{"compound": "Rb2MnPdF6", "space_group": "Fm-3m", "method": "r2SCAN+U", "E_f [eV per atom]": -2.61}